DFT results

We ran r²SCAN + one-dimensional multiphonon theory with HSE06 coupling on the Mo_Hf defect in monoclinic hafnia [P2₁/c] (net spin moment: 1 μB for charge +1, 2 μB for charge 0) (remark: the host also self-traps holes; from an extrapolated curve; such values missed their lab check badly, and real capture can be far faster) and found that its σp (direct multiphonon, 300 K, q = 0) is 1e-18 cm².